Simulation summary

According to r2SCAN, Mo2AuC (R3m) has a phonon-limited basal-plane resistivity at 300 K of 48.28 uOhm cm, an e-ph resistivity at 300 K (I ∥ c) of 74.92 uOhm cm, an electron-phonon coupling parameter of 0.868 and an electron mean free path at 300 K of 2.074 nm.
According to PBEsol, ZnSiPAs (I212121) has a volume per atom of 19.9 Å^3/atom.
At the r2SCAN level, InGa2AsBi2 (I-4m2) shows a near-Fermi-level density of states (DOS, window half-width ≈ 0.2 eV) of 0.063 states/eV per atom.
At the r²SCAN+rVV10 level, Ti4SnN2O (P-6m2) (remark: doubtful: it includes the strain energy of another functional's geometry) shows an E_f of -1.80 eV/atom.
According to PET-MAD-S 1.6+D3(BJ) (machine-learned potential), β-V2O5 (+1.2% uniaxial strain along [100]) has a minimum optical phonon frequency ω_min at the Γ point (imaginary modes negative) of 93.10 cm-1.
According to PBEsol, B3N2P (P3m1) has a minimum optical phonon frequency ω_min at the Γ point (imaginary modes negative) of 246.1 cm-1.
According to PBEsol, AlB2N3 (Imm2) (remark: without LO-TO splitting) has a highest phonon wavenumber at q = 0 (without LO–TO splitting) of 944 cm-1.
At the rVV10 level, As2Sb2S3 (R-3m) shows a volume per atom of 24.3 Å^3/atom.
At the EAM (force field) level, Ta2WCu (Fm-3m) shows a volume per atom of 16.2 Å^3/atom.
At the PET-OMat-S (machine-learned potential) level, SrLaAuSTe2 (Cmcm) shows an E_f of -1.38 eV/atom.
At the SG4 level, InGa4Sb5 (R3m) (+2.4% biaxial strain in the (0001) plane) shows a total energy per atom referenced to zero strain of 9.845 meV/atom and a mean in-plane stress (negative in compression) of 2.247 GPa.
At the r2SCAN level, Na2PbSnCl6 (R3) (-3% uniaxial strain along [0001]) (remark: without LO-TO splitting) shows a highest phonon wavenumber at q = 0 (without LO–TO splitting) of 231 cm-1.
At the Stillinger-Weber (force field) level, ordered ZnSe0.6S0.2Te0.2 (Cm) (+2% biaxial strain in the (001) plane) shows a total energy per atom referenced to zero strain of 6.626 meV/atom and a mean in-plane stress (negative in compression) of 2.230 GPa.
At the PET-OMAD-S (machine-learned potential) level, Ca2CdAl7 (P4mm) shows a second-order elastic constant C44 of 21.72 GPa, a polycrystalline Poisson's ratio ν (Hill average) of 0.315, a vL (polycrystal) of 5.365 km s⁻¹, a speed of sound (shear waves, polycrystal) of 2.786 km s⁻¹ and a θD from the mean sound velocity of 336.6 K.
According to HISS, ordered Zn0.5Cd0.5Al2O4 (C2/m) has a calculated energy gap of 5.57 eV.
At the MS2 level, LaCoH6 (R-3m) (-1.5% biaxial strain in the (0001) plane, other dimensions held) (remark: doubtful: the k-points may have missed a band edge, or a crossing of bands) shows a calculated energy gap of 2.58 eV.
At the PBEsol level, ScHfTi2C4 (P2/m) shows a volume per atom of 11.0 Å^3/atom.
At the PBEsol level, In4Al2PAs5 (P3m1) shows a θD from the mean sound velocity of 277.0 K.
According to HSE06, LuCuCd (P6_3/mmc) has a calculated energy gap of 0.00 eV.
At the PBEsol level, ordered Sc0.25Ga0.25Al0.5N (Cmmm) (+1.2% uniaxial strain along [100]) shows a volume per atom of 9.4 Å^3/atom.
At the r2SCAN level, Mn2Fe2PdCo (P2/m) (remark: without LO-TO splitting) shows a highest phonon wavenumber at q = 0 (without LO–TO splitting) of 284 cm-1.
At the MS1 level, ordered LuHf0.5Zr0.5NO2 (C2) (remark: doubtful: it includes the strain energy of another functional's geometry) shows an E_f of -2.83 eV/atom.
According to r²SCAN+rVV10, Pd4Si (Cmmm) has a volume per atom of 15.0 Å^3/atom.
At the PET-OMat-S (machine-learned potential) level, W3Cu2Al3 (P3m1) shows a bulk modulus B of 146 GPa.